Simulation summary

According to HSE06, cubic PtMgLiSb (F-43m) has a lowest optical phonon at the zone centre (negative if imaginary) of 76.18 cm⁻¹.

At the rVV10 level, orthorhombic P2OS2 (Cmc21) (on the lattice of As2OS2) shows a lowest optical phonon at the zone centre (negative if imaginary) of 58.73 cm⁻¹.

According to PBEsol, rhombohedral Sn2Eu3Se2Te3 (R3m) has a lowest optical phonon at the zone centre (negative if imaginary) of 34.83 cm⁻¹.

At the HSE06 level, orthorhombic ordered HfTa0.5Nb0.5Ge (Immm) shows a lowest optical phonon at the zone centre (negative if imaginary) of 94.91 cm⁻¹.

According to PBEsol, InAlP2 (I-42d) (+1.5% biaxial strain in the (001) plane) has a lowest optical phonon at the zone centre (negative if imaginary) of 80.65 cm⁻¹.

At the MACE-MPA-0 (machine-learned potential) level, rhombohedral Zn2Au2Pd (R-3m) (-0.5% biaxial strain in the (0001) plane) shows a lowest optical phonon at the zone centre (negative if imaginary) of 83.04 cm⁻¹.

At the PBEsol level, HfNbTa2Ge2 (Cmcm) (at 5 GPa) shows a lowest optical phonon at the zone centre (negative if imaginary) of -50.86 cm⁻¹.

According to MACE-MPA-0 (machine-learned potential), TiNb5 (Cmmm) (at 7.5 GPa) has a lowest optical phonon at the zone centre (negative if imaginary) of 99.89 cm⁻¹.